DFT results

* intermediate in the aqueous oxidation of the Si-H bond of SiH-H on an edge of a ten-atom cage cut from silicon and capped with H, as on a (100) face (a cluster model of silicon) by HO2⁻, 3 further explicit waters, etchant at 1 mol/L, multistep oxidation; at this point: adduct: ωB97M-V/SMD//B3LYP-D4 WBI(Si–H_leaving) 0.89, intrinsic atomic orbital (IAO) charge on the Si center 0.57 e, charge of the departing H atom in the intrinsic atomic orbital basis -0.18 e, WBI(Si–O, new bond) 0.41
* first transition state in the aqueous cleavage of the Si-H bond of SiH(SiH3)2-H (a cluster model of silicon) by HF2⁻ with NH4⁺, 3 further explicit waters, etchant at 1 mol/L, its parts already together, associative path; at this point: Si-F forms and 2 H transfers: ωB97M-V/SMD//B3LYP-D4 WBI(Si–H_leaving) 0.92, intrinsic atomic orbital (IAO) charge on the Si center 0.40 e, charge of the departing H atom in the intrinsic atomic orbital basis -0.15 e, Wiberg index of the developing Si···F bond 0.18
* intermediate in the aqueous cleavage of the Si-H bond of Si(OSiH3)3-H (a cluster model of silicon's native oxide) by HF, 3 further explicit waters, etchant at 1 mol/L, associative path; at this point: adduct: ωB97M-V/SMD//B3LYP-D4 WBI(Si–H_leaving) 0.82, intrinsic atomic orbital (IAO) charge on the Si center 1.66 e, charge of the departing H atom in the intrinsic atomic orbital basis -0.23 e, WBI(Si–F, new bond) 0.46
* intermediate in the aqueous cleavage of the Si-H bond of Si(SiH3)(PH2)(OH)-H (a cluster model of silicon with phosphorus) by HF, 3 further explicit waters, etchant at 1 mol/L, associative path; at this point: adduct: ωB97M-V/SMD//B3LYP-D4 WBI(Si–H_leaving) 0.77, intrinsic atomic orbital (IAO) charge on the Si center 0.95 e, charge of the departing H atom in the intrinsic atomic orbital basis -0.29 e, WBI(Si–F, new bond) 0.36
* second transition state in the aqueous oxidation of the Si-H bond of Si(OH)-H on an edge of a ten-atom cage cut from silicon and capped with H, as on a (100) face (a cluster model of silicon) by H2O2, 3 further explicit waters, etchant at 1 mol/L, multistep oxidation; at this point: H-O forms, Si-H breaks, O-O breaks and H transfer: ωB97M-V/SMD//B3LYP-D4 WBI(Si–H_leaving) 0.58, intrinsic atomic orbital (IAO) charge on the Si center 0.90 e, charge of the departing H atom in the intrinsic atomic orbital basis -0.19 e
* the second transition state in the aqueous cleavage of the Si-H bond of SiH(GeH3)2-H (a cluster model of SiGe) by F⁻, 3 further explicit waters, etchant at 1 mol/L, associative path; at this point: Si-H breaks and H transfer: ωB97M-V/SMD//B3LYP-D4 WBI(Si–H_leaving) 0.18, intrinsic atomic orbital (IAO) charge on the Si center 0.73 e, charge of the departing H atom in the intrinsic atomic orbital basis -0.24 e
* transition state in the aqueous cleavage of the Si-H bond of SiH(SiH3)2-H (a cluster model of silicon) by HF with H3O⁺, 3 further explicit waters, etchant at 1 mol/L, its parts already together, direct path with no adduct; at this point: Si-F forms, Si-H breaks and 3 H transfers: ωB97M-V/SMD//B3LYP-D4 WBI(Si–H_leaving) 0.44, intrinsic atomic orbital (IAO) charge on the Si center 0.51 e, charge of the departing H atom in the intrinsic atomic orbital basis -0.27 e, Wiberg index of the developing Si···F bond 0.36
* the second transition state in the aqueous cleavage of the Si-H bond of Si(SiH3)2(OH)-H (a cluster model of silicon) by F⁻, 3 further explicit waters, etchant at 1 mol/L, associative path; at this point: Si-H breaks and 2 H transfers: ωB97M-V/SMD//B3LYP-D4 WBI(Si–H_leaving) 0.19, intrinsic atomic orbital (IAO) charge on the Si center 1.05 e, charge of the departing H atom in the intrinsic atomic orbital basis -0.31 e
* first intermediate in the aqueous oxidation of the Si-H bond of SiH2F-H by H2O2, 3 further explicit waters, etchant at 1 mol/L, multistep oxidation; at this point: adduct: ωB97M-V/SMD//B3LYP-D4 WBI(Si–H_leaving) 0.91, intrinsic atomic orbital (IAO) charge on the Si center 1.07 e, charge of the departing H atom in the intrinsic atomic orbital basis -0.19 e, WBI(Si–O, new bond) 0.21
* intermediate in the aqueous cleavage of the Si-H bond of Si(SiH3)(OH)2-H (a cluster model of silicon) by water, 3 further explicit waters, in pure water, associative path; at this point: adduct: ωB97M-V/SMD//B3LYP-D4 WBI(Si–H_leaving) 0.73, intrinsic atomic orbital (IAO) charge on the Si center 1.27 e, charge of the departing H atom in the intrinsic atomic orbital basis -0.32 e
* first intermediate in the aqueous cleavage of the Si-H bond of Si(GeH3)2(OH)-H (a cluster model of SiGe) by F⁻, 3 further explicit waters, etchant at 1 mol/L, associative path; at this point: adduct: ωB97M-V/SMD//B3LYP-D4 WBI(Si–H_leaving) 0.86, intrinsic atomic orbital (IAO) charge on the Si center 1.00 e, charge of the departing H atom in the intrinsic atomic orbital basis -0.20 e, WBI(Si–F, new bond) 0.38
* intermediate in the aqueous oxidation of the Si-H bond of Si(NH2)3-H (a cluster model of hydrogen-rich nitride or polysilazane) by peracetic acid, 3 further explicit waters, etchant at 1 mol/L, multistep oxidation; at this point: adduct: ωB97M-V/SMD//B3LYP-D4 WBI(Si–H_leaving) 0.81, intrinsic atomic orbital (IAO) charge on the Si center 1.50 e, charge of the departing H atom in the intrinsic atomic orbital basis -0.23 e, WBI(Si–O, new bond) 0.50
* the first intermediate in the aqueous cleavage of the Si-H bond of Si(SiH3)(NH2)(OH)-H (a cluster model of silicon with nitrogen) by F⁻, 3 further explicit waters, etchant at 1 mol/L, associative path; at this point: adduct: ωB97M-V/SMD//B3LYP-D4 WBI(Si–H_leaving) 0.86, intrinsic atomic orbital (IAO) charge on the Si center 1.21 e, charge of the departing H atom in the intrinsic atomic orbital basis -0.22 e, WBI(Si–F, new bond) 0.37
* intermediate in the aqueous oxidation of the Si-H bond of Si(BH3⁻)(SiH3)(OH)-H (a cluster model of silicon with boron) by HO2⁻, 3 further explicit waters, etchant at 1 mol/L, multistep oxidation; at this point: adduct: ωB97M-V/SMD//B3LYP-D4 (remark: continuum solvation is poor at so high a charge) WBI(Si–H_leaving) 0.88, intrinsic atomic orbital (IAO) charge on the Si center 0.80 e, charge of the departing H atom in the intrinsic atomic orbital basis -0.20 e
* second transition state in the aqueous cleavage of the Si-H bond of SiH(SiH3)2-H (a cluster model of silicon) by HF2⁻, 2 further explicit waters, etchant at 1 mol/L, associative path; at this point: Si-H breaks and H transfer: ωB97M-V/SMD//B3LYP-D4 WBI(Si–H_leaving) 0.33, intrinsic atomic orbital (IAO) charge on the Si center 0.58 e, charge of the departing H atom in the intrinsic atomic orbital basis -0.28 e
* intermediate in the aqueous cleavage of the Si-H bond of Si(OSiH3)2(SiH3)-H (a cluster model of silicon's native oxide) by OH⁻, 3 further explicit waters, etchant at 1 mol/L, associative path; at this point: adduct: ωB97M-V/SMD//B3LYP-D4 WBI(Si–H_leaving) 0.82, intrinsic atomic orbital (IAO) charge on the Si center 1.22 e, charge of the departing H atom in the intrinsic atomic orbital basis -0.23 e
* third intermediate in the aqueous cleavage of the Si-H bond of Si(SiH3)(NH2)(OH)-H (a cluster model of silicon with nitrogen) by F⁻, 3 further explicit waters, etchant at 1 mol/L, associative path; at this point: adduct: ωB97M-V/SMD//B3LYP-D4 WBI(Si–H_leaving) 0.76, intrinsic atomic orbital (IAO) charge on the Si center 1.31 e, charge of the departing H atom in the intrinsic atomic orbital basis -0.31 e, WBI(Si–F, new bond) 0.44
* first transition state in the aqueous cleavage of the Si-H bond of Si(SiH3)(PH2)(OH)-H (a cluster model of silicon with phosphorus) by HF2⁻, 3 further explicit waters, etchant at 1 mol/L, associative path; at this point: Si-F forms: ωB97M-V/SMD//B3LYP-D4 WBI(Si–H_leaving) 0.85, intrinsic atomic orbital (IAO) charge on the Si center 0.86 e, charge of the departing H atom in the intrinsic atomic orbital basis -0.22 e, Wiberg index of the developing Si···F bond 0.15
* transition state in the aqueous cleavage of the Si-H bond of Si(SiH3)3-H (a cluster model of silicon) by F⁻, 3 further explicit waters, etchant at 1 mol/L, direct path with no adduct; at this point: Si-F forms, Si-H breaks and H transfer: ωB97M-V/SMD//B3LYP-D4 WBI(Si–H_leaving) 0.07, intrinsic atomic orbital (IAO) charge on the Si center 0.49 e, charge of the departing H atom in the intrinsic atomic orbital basis -0.16 e, Wiberg index of the developing Si···F bond 0.54
* first transition state in the aqueous oxidation of the Si-H bond of SiH(GeH3)2-H (a cluster model of SiGe) by H2O2, 3 further explicit waters, etchant at 1 mol/L, multistep oxidation; at this point: Si-O forms and 2 H transfers: ωB97M-V/SMD//B3LYP-D4 WBI(Si–H_leaving) 0.91, intrinsic atomic orbital (IAO) charge on the Si center 0.54 e, charge of the departing H atom in the intrinsic atomic orbital basis -0.17 e, Wiberg index of the developing Si···O bond 0.33
* the intermediate in the aqueous oxidation of the Si-H bond of Si(GeH3)(OH)2-H (a cluster model of SiGe) by H2O2, 3 further explicit waters, etchant at 1 mol/L, multistep oxidation; at this point: adduct: ωB97M-V/SMD//B3LYP-D4 WBI(Si–H_leaving) 0.84, intrinsic atomic orbital (IAO) charge on the Si center 1.29 e, charge of the departing H atom in the intrinsic atomic orbital basis -0.24 e
* intermediate in the aqueous cleavage of the Si-H bond of Si(OSiH3)3-H (a cluster model of silicon's native oxide) by HF with HCl, 3 further explicit waters, etchant at 1 mol/L, its parts already together, associative path; at this point: adduct: ωB97M-V/SMD//B3LYP-D4 WBI(Si–H_leaving) 0.85, intrinsic atomic orbital (IAO) charge on the Si center 1.67 e, charge of the departing H atom in the intrinsic atomic orbital basis -0.20 e, WBI(Si–F, new bond) 0.52